osmium–thallium neutral-atom pair in isolation, lowest state found, head-on (180° c.m. scattering), c.m. energies
functional: scalar-relativistic r2SCAN
remark: not checked against measurements; lacks spin-orbit coupling, which matters here
distance of closest approach (at 1 eV): 2.085 Å
distance of closest approach (at 3 eV): 1.991 Å
distance of closest approach (at 10 eV): 1.803 Å
distance of closest approach (at 30 eV): 1.570 Å
distance of closest approach (at 100 eV): 1.288 Å